Computed values

Q: What does r2SCAN meta-GGA give for Mg2Cd2Zn2Te5Se [C2, monoclinic]?
A: The formation energy is -0.76 eV/atom.

Q: What does MS-PBEl give for Zr2NbN [P63/mmc, hexagonal]?
A: The formation energy is -0.73 eV/atom.

Q: What does WC give for KNaPH [P3m1, trigonal]?
A: The formation energy is -0.39 eV/atom.

Task: estimate the DFT-LDA result for Pb2Mg2S3Se [R-3m] (remark: doubtful: the cell isn't fully relaxed).
Answer: formation energy -0.97 eV/atom